Relaxed structures from a DFT study of an N vacancy near the interface of SiO2 on the polar faces of Al0.25Ga0.75N

They can include metastable forms and reference structures, such as a clean host or a free molecule. Learned potentials proposed many of the starting structures, and made any amorphous part.

A periodic cell (Al40Ga118H12N149O146Si66, charge -1), relaxed in HSE06:
531
Lattice="11.0371 11.4701 0 -11.9201 11.4701 0 0.8757 -0.6175 24.9292" pbc="T T T"
N -9.186 8.842 0.449
N 2.288 8.847 0.447
N -2.997 7.186 0.506
N -3.432 18.656 0.489
N -6.869 11.063 0.583
N 4.612 11.064 0.593
N -2.093 4.162 0.686
N 3.283 5.728 0.697
N 0.146 6.451 0.701
N -6.067 7.936 0.695
N 5.415 7.939 0.679
N -2.53 15.627 0.68
N -5.689 16.372 0.725
N 2.844 17.187 0.721
N -0.29 17.915 0.703
N 1.012 3.395 0.831
N 7.774 10.323 0.846
N 5.787 16.366 0.75
N -1.173 21.037 0.843
N -1.119 1.139 0.929
N -0.74 9.567 0.853
N -3.715 10.325 0.852
N -10.053 11.886 0.859
N 1.425 11.886 0.877
N -1.563 12.606 0.939
N -4.707 13.367 0.86
N 6.77 13.378 0.876
N -7.801 14.173 0.936
N 0.581 14.863 0.855
N 3.68 14.167 0.963
Ga -1.199 7.716 1.24
Ga -7.396 9.306 1.228
Ga 4.082 9.3 1.213
Ga -3.901 16.882 1.241
Ga -1.633 19.186 1.231
Ga -0.339 4.702 1.333
Ga -3.463 5.412 1.258
Ga 1.907 7.038 1.256
Ga -4.275 8.517 1.32
Ga 7.21 8.514 1.304
Al -10.434 10.069 1.283
Al 1.035 10.068 1.286
Ga -8.188 12.323 1.301
Ga 3.29 12.319 1.318
Ga -0.78 16.169 1.336
Ga 1.47 18.505 1.266
Ga -2.478 2.397 1.409
Ga 2.766 3.984 1.392
Al 5.007 6.177 1.358
Al -2.014 10.857 1.443
Al 9.478 10.859 1.432
Ga -5.152 11.555 1.365
Ga 6.341 11.557 1.352
Ga -2.927 13.865 1.407
Ga 2.333 15.446 1.43
Al 4.565 17.647 1.381
Al 0.583 1.657 1.454
Al 0.135 13.126 1.466
Ga -6.018 14.644 1.471
Ga 5.455 14.644 1.507
N -3.464 5.452 3.242
N 1.95 7.026 3.238
N -1.227 7.723 3.214
N 7.144 8.488 3.247
N -7.39 9.24 3.225
N 4.088 9.231 3.211
N 1.077 9.988 3.202
N -3.895 16.927 3.223
N 1.516 18.482 3.249
N -1.657 19.194 3.204
N 0.652 21.459 3.196
N 0.616 1.65 3.312
N 2.775 4.024 3.314
N -0.331 4.697 3.275
N 4.991 6.227 3.255
N -4.341 8.488 3.262
N -2.067 10.795 3.314
N 9.432 10.8 3.302
N -5.184 11.56 3.308
N 6.316 11.562 3.299
N -8.209 12.343 3.258
N 3.267 12.326 3.288
N 0.164 13.115 3.326
N -2.968 13.876 3.345
N 8.519 13.878 3.348
N -0.769 16.16 3.279
N 4.547 17.691 3.279
N -6.009 14.688 3.373
N 5.452 14.678 3.416
N 2.349 15.468 3.361
Ga -1.147 20.976 3.849
Ga 1.015 3.444 3.927
Ga -2.105 4.214 3.921
Al 3.242 5.763 3.882
Ga 0.146 6.485 3.866
Ga -2.99 7.225 3.895
Al -6.079 7.996 3.869
Al 5.407 7.992 3.851
Al 2.363 8.765 3.871
Ga -0.726 9.504 3.861
Ga -3.86 10.282 3.928
Ga 7.647 10.277 3.903
Ga 4.558 11.021 3.912
Ga -9.967 11.812 3.881
Ga 1.488 11.8 3.875
Ga -1.623 12.594 3.924
Ga 9.877 12.599 3.922
Ga 3.664 14.127 3.946
Ga -7.813 14.157 3.879
Ga 0.57 14.91 3.943
Ga -2.549 15.68 3.916
Al 5.859 16.449 3.925
Al -5.613 16.454 3.895
Al 2.804 17.22 3.909
Ga -0.292 17.951 3.867
Ga -3.42 18.695 3.879
Al 1.928 20.229 3.878
Ga -6.952 11.048 3.958
Ga -4.738 13.342 3.962
Ga 6.756 13.346 3.966
N 3.21 5.793 5.779
N 0.162 6.453 5.838
N -2.988 7.243 5.844
N -6.092 8.024 5.773
N 5.396 8.034 5.758
N 2.376 8.749 5.795
N -0.744 9.512 5.808
N -9.982 11.819 5.815
N 1.471 11.809 5.821
N -7.811 14.231 5.768
N 5.862 16.439 5.817
N -5.602 16.467 5.785
N 2.773 17.215 5.809
N -0.276 17.91 5.837
N -3.414 18.717 5.827
N 1.94 20.191 5.796
N -1.162 20.979 5.791
N 0.975 3.449 5.856
N -2.058 4.215 5.865
N -3.916 10.315 5.883
N 7.606 10.308 5.855
N -6.966 11.044 5.917
N 4.577 11.007 5.875
N -1.635 12.577 5.854
N 9.869 12.586 5.854
N -4.765 13.301 5.894
N 6.735 13.308 5.899
N 3.654 14.114 5.884
N 0.533 14.91 5.871
N -2.503 15.676 5.859
Ga 2.763 3.992 6.406
Al -0.314 4.692 6.439
Al 1.902 6.993 6.404
Ga -1.208 7.734 6.445
Al 4.119 9.251 6.431
Ga 1.02 10.027 6.436
Ga -2.104 10.78 6.439
Ga 9.417 10.782 6.419
Ga -2.979 13.858 6.447
Ga 8.531 13.864 6.448
Ga -6.045 14.677 6.437
Al -0.764 16.156 6.443
Al 1.466 18.44 6.415
Ga -1.634 19.206 6.433
Ga 0.611 21.504 6.415
Ga 0.623 1.616 6.458
Ga -3.422 5.459 6.516
Ga 4.992 6.252 6.474
Ga -4.341 8.505 6.5
Ga 7.158 8.505 6.475
Al -7.367 9.263 6.454
Al -5.245 11.559 6.512
Al 6.308 11.553 6.466
Ga 3.236 12.308 6.467
Ga 0.137 13.09 6.453
Ga 5.438 14.652 6.487
Ga 2.319 15.422 6.455
Ga -3.858 16.935 6.498
Ga 4.547 17.716 6.505
Ga -8.267 12.497 6.628
N 2.777 3.973 8.346
N -0.312 4.646 8.322
N 1.902 6.969 8.307
N -7.314 9.114 8.346
N 4.15 9.217 8.345
N -0.773 16.109 8.326
N 1.459 18.385 8.317
N 0.696 1.53 8.401
N -1.235 7.742 8.388
N 7.113 8.47 8.438
N 1.019 10.075 8.404
N -2.114 10.754 8.37
N 9.412 10.759 8.351
N -5.302 11.545 8.406
N 6.298 11.561 8.359
N 3.203 12.337 8.427
N 0.161 13.036 8.392
N -2.994 13.828 8.362
N 8.537 13.834 8.365
N -6.069 14.703 8.391
N 5.409 14.668 8.442
N 2.348 15.361 8.391
N -3.909 16.897 8.447
N -1.677 19.206 8.374
N 0.595 21.5 8.375
N -3.462 5.418 8.468
N 5.043 6.244 8.468
N -4.372 8.453 8.462
N 4.602 17.662 8.497
Al -7.84 14.158 8.769
Ga 0.098 6.445 8.919
Ga 2.354 8.754 8.898
Ga 9.886 12.548 8.948
Al 3.659 14.128 8.941
Ga -0.353 17.906 8.92
Ga 1.929 20.185 8.893
Ga 1.033 3.365 8.999
Ga -2.075 4.147 9.012
Ga 3.258 5.702 9.009
Ga -0.775 9.518 9.027
Ga -3.917 10.277 9.004
Ga 7.637 10.268 8.977
Ga 4.546 11.016 8.996
Al -9.872 11.736 8.988
Al 1.465 11.826 8.984
Ga -1.661 12.552 8.954
Ga -4.778 13.336 9.005
Ga 6.763 13.355 9.009
Ga 0.561 14.844 9.02
Ga -2.545 15.606 9.007
Ga 2.814 17.127 9.035
Ga -1.192 20.975 9.005
Ga -2.995 7.218 9.103
Al 5.404 7.996 9.131
Ga -7.136 10.94 9.117
Al -5.625 16.409 9.112
Al 5.865 16.387 9.144
Ga -3.437 18.684 9.083
Al -6.074 7.952 9.156
N -7.862 14.059 10.641
N 0.137 6.464 10.84
N 2.328 8.669 10.848
N 9.829 12.562 10.85
N 3.629 14.152 10.791
N -0.319 17.929 10.84
N 1.885 20.127 10.84
N 0.98 3.28 10.946
N -2.056 4.082 10.925
N -3.821 10.266 10.918
N 7.656 10.267 10.892
N -10.046 11.789 10.937
N 1.491 11.821 10.929
N -1.646 12.557 10.857
N -4.682 13.344 10.94
N -2.516 15.544 10.92
N 3.187 5.686 10.995
N -2.968 7.212 11.045
N -0.72 9.543 11.02
N 4.505 10.986 10.986
N 6.801 13.351 10.951
N 0.529 14.756 10.963
N 2.736 17.16 11.027
N -3.428 18.67 11.022
N -1.183 20.995 10.998
N -6.143 7.998 11.136
N 5.321 8.053 11.115
Ga -8.185 12.26 11.141
N -5.639 16.364 11.068
N 5.864 16.36 11.11
Al 1.857 6.918 11.166
N -6.904 10.869 11.196
Al 1.4 18.391 11.178
Ga 1.086 10.016 11.404
Ga 3.291 12.397 11.356
Ga 0.626 21.454 11.375
Al 0.517 1.516 11.514
Ga -0.284 4.646 11.502
Ga -2.091 10.809 11.518
Ga 9.391 10.81 11.505
Ga 6.323 11.56 11.505
Al 0.074 12.994 11.518
Al -2.929 13.803 11.539
Al 8.562 13.812 11.531
Ga -6.132 14.496 11.53
Ga -0.752 16.116 11.507
Ga 2.761 3.8 11.579
Ga -5.155 11.561 11.568
Ga 5.378 14.517 11.596
Ga -3.324 5.379 11.678
Ga -1.176 7.705 11.717
Ga -4.291 8.52 11.68
Ga 7.192 8.514 11.659
Al 3.928 9.297 11.678
Ga 2.281 15.327 11.658
Ga -3.791 16.837 11.665
Ga -1.638 19.167 11.705
Ga 4.957 6.187 11.779
Al -7.548 9.213 11.755
Ga 4.523 17.646 11.809
O 0.225 0.97 13.14
H 2.9 3.691 13.098
O -0.17 12.416 13.141
O 4.764 13.547 13.091
O -6.696 13.62 13.06
O -0.076 5.136 13.232
H -0.936 7.841 13.23
O -8.648 9.358 13.206
O 2.866 9.605 13.158
O -2.566 13.592 13.224
O 8.848 13.591 13.228
H 2.338 15.198 13.181
O -0.522 16.612 13.233
H -1.412 19.31 13.219
O 6.469 11.333 13.269
O -4.854 11.498 13.326
O -2.755 5.256 13.392
O -3.955 8.941 13.436
O 7.55 8.889 13.421
O -3.198 16.735 13.375
O 4.999 6.113 13.61
O 4.529 17.609 13.645
O -2.328 11.017 13.721
O 9.085 11.032 13.665
Si -1.579 12.542 13.929
Si 9.854 12.549 13.918
Si -3.929 10.425 14.041
Si 7.515 10.38 14.002
Si -1.359 5.222 14.19
Si -1.809 16.707 14.185
Si -6.599 13.81 14.653
Si 4.86 13.768 14.693
Si -8.366 9.225 14.813
Si 3.103 9.251 14.755
O 3.348 7.677 14.863
O 5.996 14.929 14.906
O -5.471 14.98 14.865
Si 4.214 6.322 14.999
O -7.087 10.179 14.979
O 4.446 10.06 15.059
Si 3.815 17.783 15.078
O 3.017 19.173 15.129
O -1.237 3.979 15.215
O 3.07 5.181 15.203
O -1.331 6.524 15.192
O 3.365 14.14 15.2
O -8.094 14.16 15.185
O -1.688 15.473 15.221
O -1.782 18.015 15.181
O 2.653 16.653 15.255
O -0.825 1.435 15.453
O 7.011 10.47 15.544
O -1.23 12.928 15.459
O -4.501 10.466 15.565
O 5.297 12.502 15.587
O -6.151 12.559 15.571
O 1.237 3.176 15.655
O 0.79 14.688 15.701
Si 2.761 3.715 15.813
O -9.587 9.578 15.832
O 1.905 9.568 15.813
Si 2.326 15.187 15.848
Si 5.486 10.939 15.908
Si -6.023 10.987 15.874
Si -0.33 2.91 15.979
O -3.606 5.513 16.009
Si -0.781 14.411 15.997
O -4.079 17.042 15.977
Si -4.704 15.532 16.165
Si 6.796 15.477 16.2
Si -2.439 6.631 16.346
Si -2.894 18.131 16.33
O -6.231 6.366 16.393
O 5.159 6.458 16.351
O -2.784 8.222 16.568
O 8.692 8.25 16.566
O -0.534 9.655 16.683
O -0.988 21.159 16.695
O -3.675 14.448 16.774
O 7.837 14.391 16.787
Si 1.006 9.41 17.163
Si 0.551 20.89 17.176
O -5.854 15.683 17.302
O 3.013 3.819 17.387
Si -1.974 9.37 17.392
Si 9.496 9.39 17.403
O -6.465 10.641 17.384
O 5.09 10.628 17.433
O 2.617 15.256 17.417
O 5.677 15.612 17.371
O -0.718 3.002 17.562
O -1.198 14.5 17.573
Si 5.683 5.722 17.727
O -2.854 10.707 17.682
O 8.593 10.707 17.713
O -1.885 6.179 17.8
Si 5.289 17.125 17.784
O -2.358 17.657 17.785
O 1.122 7.966 17.942
O 0.653 19.437 17.939
Si -2.254 2.911 18.111
Si -2.741 14.412 18.103
O -10.013 10.563 18.245
O 1.472 10.564 18.226
O -4.435 6.222 18.597
O 7.004 6.268 18.552
Si 3.178 4.629 18.748
O 4.451 5.636 18.758
Si 2.75 16.087 18.771
O 4.044 17.066 18.802
O -1.562 8.893 18.888
Si -6.477 11.056 18.939
O -2.923 13.038 18.912
O 8.612 13.024 18.948
O -1.998 20.375 18.893
O 1.885 5.572 18.977
Si -2.909 5.737 18.975
Si 5.026 11.071 18.979
Si -3.392 11.506 19.011
O 1.463 17.046 18.95
Si -3.398 17.236 18.954
O -2.721 4.128 19.089
Si 8.095 11.509 19.054
O -7.391 12.386 19.134
O 4.085 12.386 19.145
O -3.221 15.624 19.085
Si 1.453 7.094 19.293
O -4.963 11.462 19.258
O 6.525 11.515 19.323
Si 0.996 18.557 19.279
O 3.417 3.448 19.81
O -6.974 9.76 19.803
O 4.527 9.77 19.833
Si -10.196 11.116 19.766
Si 1.282 11.106 19.752
O 2.948 14.913 19.848
O 2.131 1.196 19.966
O 2.697 7.834 20.008
O 1.685 12.654 19.967
O 2.223 19.31 20.009
Si -8.309 13.344 20.08
Si 3.161 13.337 20.096
Si -1.472 9.83 20.213
Si 10.019 9.828 20.227
O -0.243 10.864 20.183
O 11.235 10.878 20.201
O -2.45 6.45 20.342
O 0.199 6.913 20.329
O 8.712 10.748 20.346
O -2.769 10.767 20.313
O -2.932 17.951 20.32
O -0.265 18.339 20.3
Si -8.16 9.133 20.721
Si 3.329 9.133 20.727
O -9.285 10.289 20.808
O 2.19 10.275 20.794
Si -1.198 7.128 21.107
Si -1.653 18.584 21.085
O -1.362 8.718 21.358
O -1.769 20.175 21.357
O -7.57 13.383 21.511
O 3.899 13.375 21.527
O -6.128 11.227 22.103
O 5.345 11.232 22.116
O -7.819 8.678 22.25
O 3.656 8.691 22.262
O -1.321 6.484 22.625
Si -6.675 12.638 22.602
Si 4.8 12.642 22.62
O -1.777 17.936 22.599
O 5.358 4.218 23.209
O 1.57 7.321 23.245
O -5.319 8.638 23.169
O 6.169 8.646 23.158
O 4.92 15.683 23.225
O 1.138 18.778 23.243
O 0.008 4.271 23.295
O 2.759 4.727 23.324
O -0.432 15.741 23.291
O 2.322 16.178 23.345
O -1.282 1.925 23.384
O -2.698 4.112 23.383
O -4.066 6.266 23.409
O 7.414 6.269 23.393
O -5.49 13.426 23.379
O -1.718 13.39 23.379
O 5.988 13.424 23.398
O -3.137 15.574 23.371
O 1.542 0.874 23.498
O 4.689 6.629 23.532
Ga -5.461 10.374 23.535
Ga 6.019 10.377 23.54
O 1.101 12.355 23.52
O -2.742 8.339 23.573
O 8.745 8.341 23.559
Si 2.7 8.396 23.557
O -1.148 10.354 23.649
O 10.332 10.359 23.636
O -3.719 10.911 23.576
O 7.76 10.916 23.589
O 4.243 18.09 23.552
Si 2.269 19.855 23.553
Ga 1.19 5.58 23.677
Si -2.512 6.758 23.696
O -9.472 9.863 23.671
O 1.998 9.874 23.679
O -7.801 12.126 23.73
Ga -4.902 15.203 23.711
Ga 6.578 15.202 23.733
Ga 0.756 17.041 23.68
Si -2.951 18.228 23.68
Si -1.273 3.468 23.8
Si 4.208 5.097 23.828
Si -5.321 7.241 23.849
Si 6.161 7.245 23.833
O 3.679 12.132 23.753
Si -1.712 14.933 23.793
Si 3.769 16.556 23.85
Ga -0.202 0.602 23.881
Ga -0.645 12.067 23.89
Si -2.622 9.862 24.016
Si 8.862 9.863 24.009
Si -9.209 11.414 24.033
Si 2.268 11.421 24.051
H 1.901 2.751 24.737
H 0.078 9.052 24.763
H -3.86 12.705 24.766
H 7.606 12.732 24.782
H 1.484 14.222 24.761
H -0.349 20.52 24.753
H -6.828 13.591 24.854
H 4.655 13.588 24.881
